First-principles data

Formula  Symmetry  Case  experimental value  Theory  Remark  Theoretical band gap [eV]
monoclinic MgGe4O9  C2, #5  -  -  HSE06  -  4.70
tetragonal cadmium diarsenide  I4_122, #98  -  band gap = 1.0 eV (tetragonal)  PBEsol+D3(BJ)  -  0.19
orthorhombic YWO4  Cmmm, #65  -3% biaxial strain in the (001) plane, other dimensions held  -  AM05  -  0.00
tetragonal TiAu3  P4/mmm, #123  -  -  PBEsol  -  0.00
tetragonal Na2ZnSnSe4  I-42m, #121  -  -  HSE06  -  1.72
orthorhombic VRuPtAu  Pmmm, #47  +3% biaxial strain in the (100) plane, other dimensions held  -  r2SCAN  doubtful  0.00
rhombohedral In3Al2P2As3  R3m, #160  -  -  HSE06  -  1.38
cubic Mn3Co  Pm-3m, #221  -  -  AM05  doubtful  0.00
trigonal W4Se5Te3  P3m1, #156  -  -  HSEsol  -  0.88
orthorhombic Cs2Mg4Se3S  Amm2, #38  -  -  HSE06  -  0.00
tetragonal LiBaSeH  P4/nmm, #129  -  -  DD-RSH-CAM  -  3.48
CrB-type YGe  -  -  band gap = 0 eV (metallic, no gap)  rSCAN  -  0.00